{"formula": "Cu2NiIn", "sg": "Pmmn", "xc": "r2SCAN", "mass per unit volume [g/cc]": 9.37, "energy above the convex hull of competing phases [meV per atom]": 81, "energy of cohesion [eV per atom]": 3.74, "density of states at the Fermi energy [per eV per atom]": 0.36}
{"formula": "V12Cu12Si11", "sg": "C2/c", "case": "no spin", "xc": "r2SCAN", "mass per unit volume [g/cc]": 6.43, "energy of cohesion [eV per atom]": 4.74, "density of states at the Fermi energy [per eV per atom]": 0.607}
{"formula": "Ca2SnS4", "sg": "Cmmm", "xc": "r2SCAN+rVV10", "mass per unit volume [g/cc]": 3.12, "energy above the convex hull of competing phases [meV per atom]": 31, "energy of cohesion [eV per atom]": 4.50, "lab value": "Ca2SnS4 (orthorhombic, Pnma): density = 2.9256 g/cm³ (calculated from X-ray cell)"}
{"formula": "NbFeNiAs", "sg": "P4_2/mmc", "xc": "r2SCAN+rVV10", "mass per unit volume [g/cc]": 8.70, "energy above the convex hull of competing phases [meV per atom]": 238, "energy of cohesion [eV per atom]": 5.14, "density of states at the Fermi energy [per eV per atom]": 0.18}
{"formula": "Ge2WSe7", "sg": "Pc", "xc": "r2SCAN+rVV10", "mass per unit volume [g/cc]": 5.15, "energy above the convex hull of competing phases [meV per atom]": 48, "energy of cohesion [eV per atom]": 3.86}
{"formula": "BaFe2GeSe6", "sg": "I222", "xc": "r2SCAN", "mass per unit volume [g/cc]": 4.49, "energy above the convex hull of competing phases [meV per atom]": 32, "energy of cohesion [eV per atom]": 3.83}
{"formula": "SrYAuTe3", "sg": "Cmcm", "xc": "r2SCAN+rVV10", "mass per unit volume [g/cc]": 6.95, "energy of cohesion [eV per atom]": 4.32}
{"formula": "Al5BiP4", "sg": "Pna2_1", "xc": "r2SCAN+rVV10", "mass per unit volume [g/cc]": 3.49, "energy above the convex hull of competing phases [meV per atom]": 50, "energy of cohesion [eV per atom]": 4.08}
{"formula": "ScWAs3", "sg": "Cm", "xc": "r2SCAN+rVV10", "mass per unit volume [g/cc]": 8.25, "energy above the convex hull of competing phases [meV per atom]": 93, "energy of cohesion [eV per atom]": 4.97, "density of states at the Fermi energy [per eV per atom]": 0.34}
{"formula": "Mn3RuGaSb5", "sg": "P3m1", "xc": "r2SCAN+rVV10", "mass per unit volume [g/cc]": 7.25, "energy above the convex hull of competing phases [meV per atom]": 182, "energy of cohesion [eV per atom]": 3.49, "density of states at the Fermi energy [per eV per atom]": 0.44}
{"formula": "Fe3Co4Si", "sg": "P4/mbm", "xc": "r2SCAN", "mass per unit volume [g/cc]": 7.97, "energy of cohesion [eV per atom]": 4.98, "density of states at the Fermi energy [per eV per atom]": 0.291}
{"formula": "Cs9(CN)2I7", "sg": "C2/m", "xc": "r2SCAN", "mass per unit volume [g/cc]": 4.20, "energy above the convex hull of competing phases [meV per atom]": 37, "energy of cohesion [eV per atom]": 3.34}